Within rev-vdW-DF2, cubic Co1 Ru2 Sn1 (Fm-3m) is found to have a θD from elastic constants of 345.2 K.
trigonal Ni2 Pd1 (P-3m1) was studied in PBEsol, where its θD from elastic constants equals 425.7 K.
trigonal Ga5 N6 Sc1 (P3m1) was studied in PBE, where its θD from elastic constants equals 553.9 K.
Within r2SCAN+D3(BJ), trigonal Al1 As3 Ga1 In1 (P3m1) is found to have a θD from elastic constants of 316.6 K.
Within PBE, Ge3Si3N8 (R3) is found to have a θD from elastic constants of 774.3 K.
Within PBEsol, trigonal Mg4 O8 Si1 Sn1 (P3m1) is found to have a θD from elastic constants of 477.9 K.
Within MACE-MPA-0 (machine-learned potential), Ga4P2AsSb (Cm) is found to have a θD from elastic constants of 303.0 K.
cubic barium aluminum tantalate (Fm-3m) was studied in r2SCAN, where its θD from elastic constants equals 528.8 K.